spinel Al2CdS4 (Fd-3m), neutral aluminum self-interstitial (Al_i), 28-atom host supercell
functional: LDA
maximum host-atom displacement: 1.730 Å

Pb2Pt2S3Se5, sheet
functional: PBEsol
remark: doubtful
ionization potential (IP): 5.8 eV